| Crystal | Space group | Case | Theory | Remark | Result |
|---|---|---|---|---|---|
| Co23B6(111) slab | Fm-3m, No. 225 | - | PET-MAD, on structures that it relaxed and DFT didn't | on (111), nearest to Co | barrier to splitting adsorbed N2 by a learned potential, which relaxed the structures 0.29 eV; energy of N2's fragments side by side by a learned potential, which relaxed the structures -2.34 eV |
| Os3Zr2LiSi3(131) slab | Amm2, No. 38 | - | PET-MAD, on structures that it relaxed and DFT didn't | on the Si side of (131), nearest to Os and Si | barrier to splitting adsorbed N2 by a learned potential, which relaxed the structures 1.02 eV; transition-state energy for splitting N2 by a learned potential, which relaxed the structures -0.21 eV; energy of N2's fragments side by side by a learned potential, which relaxed the structures -2.76 eV |
| TcZrP(11-21) slab | P-62m, No. 189 | - | PET-MAD, on structures that it relaxed and DFT didn't | on the ZrP side of (11−21), nearest to Tc | barrier to splitting adsorbed N2 by a learned potential, which relaxed the structures 1.02 eV; transition-state energy for splitting N2 by a learned potential, which relaxed the structures -0.16 eV; energy of N2's fragments side by side by a learned potential, which relaxed the structures -2.08 eV |
| OsYSi(11-21) slab | P-62m, No. 189 | - | PET-MAD, on structures that it relaxed and DFT didn't | on the YSi side of (11−21), nearest to Os and Si | barrier to splitting adsorbed N2 by a learned potential, which relaxed the structures 1.31 eV; transition-state energy for splitting N2 by a learned potential, which relaxed the structures -0.04 eV; energy of N2's fragments side by side by a learned potential, which relaxed the structures -0.69 eV |
| NdMg2Ni | Cmcm | (010) surface | PET-MAD, on structures that it relaxed and DFT didn't | on (010), nearest to Mg and Ni | barrier to splitting adsorbed N2 by a learned potential, which relaxed the structures 0.37 eV; energy of N2's fragments side by side by a learned potential, which relaxed the structures -3.15 eV |
| ThRhSn | P-62m | (11-21) surface | PET-MAD, on structures that it relaxed and DFT didn't | on the RhSn side of (11−21), nearest to Rh and Th | barrier to splitting adsorbed N2 by a learned potential, which relaxed the structures 0.74 eV; transition-state energy for splitting N2 by a learned potential, which relaxed the structures 0.00 eV |